First-principles data

At the PBEsol level, a ScAlO3(11-20) slab (R3c) (5.1-Å-thick slab) shows a calculated band-gap energy of 3.6 eV.
At the HSE06@PBE level, a nanosheet of BiSbSeTe2 (C2/m) (2-layer) shows a calculated band-gap energy of 0.7 eV.
According to GFN1-xTB (tight binding), a nanosheet of WSSe has a calculated band-gap energy of 2.1 eV.
As measured, bulk HfO2 (monoclinic, P21/c) has a band gap of 5.7 eV. According to HSE06@PBE, a HfO2(001) slab (Pbca) (10.2-Å-thick slab) has a calculated band-gap energy of 5.3 eV.